Q: What does B3LYP-D4/C-PCM give for the third intermediate in the aqueous cleavage of the Si-N bond of Si(NH2)3-NH2 (a cluster model of silicon nitride) by acid hydrolysis with H3O⁺ (4 further explicit waters, etchant at 1 mol/L, associative path; at this point: adduct)?
A: The Si–N_LG distance (LG: leaving group) is 1.714 Å, the new Si–O bond length is 1.664 Å and the bond angle between the newly attached and departing groups is 121 degrees.

Q: What does B3LYP-D4/C-PCM give for the second transition state in the aqueous cleavage of the Si-N bond of Si(OH)3-NH2 (a cluster model of silicon nitride) by HF2⁻ (no further explicit waters, etchant at 1 mol/L, associative path; at this point: H transfer)?
A: The Si–N_LG distance (LG: leaving group) is 1.743 Å and the magnitude of the imaginary frequency ν‡ is 538 cm-1.

Q: What does B3LYP-D4/C-PCM give for the second transition state in the aqueous cleavage of the Si-N bond of Si(OH)3-NHSi(OH)3 (a cluster model of silicon nitride) by OH⁻ with N(CH3)4⁺ (3 further explicit waters, etchant at 1 mol/L, its parts already together, associative path; at this point: H transfer)?
A: The Si–N_LG distance (LG: leaving group) is 1.936 Å and the magnitude of the imaginary frequency ν‡ is 1055 cm-1.

Task: estimate the B3LYP-D4/C-PCM result for the sixth transition state in the aqueous cleavage of the Si-N bond of Si(NH2)2(OH)-NH2 (a cluster model of silicon nitride) by HF with H3PO4 (3 further explicit waters, etchant at 1 mol/L, its parts already together, associative path; at this point: Si-N breaks).
Answer: Si–N_LG distance (LG: leaving group) 2.937 Å and magnitude of the imaginary frequency ν‡ 141 cm-1